Simulation summary

formula; case; theory; remark; result
anatase TiO2 co-doped with 2 La on Ti and 2 F on O sites per 8 formula units; stress-free P-1 cell, most stable atomic arrangement found, axes from the ideal anatase lattice (a ≤ b), evaluated for a single domain at 0 K with strain clamped; PBEsol; "the same calculation in r2SCAN+rVV10 missed its lab check; the anatase cell is partly reconstructed"; "average static permittivity ⟨ε_s⟩ 47.1; static dielectric constant along a 34.8; static dielectric constant along b 69.8; ε_c(0) 36.8"
Mo(CO)(N2)⁺ → Mo(CO)⁺ + N2 (gas phase); -; ωB97M-V//ωB97X-D3(BJ); not checked against measurements; 0 K dissociation energy 0.75 eV